## calcium perrhenate (CaRe2O8) in P-3m1, at the lattice parameters of CaMn2O8
rVV10 results
lowest optical phonon at the zone centre (negative if imaginary): 42.55 cm⁻¹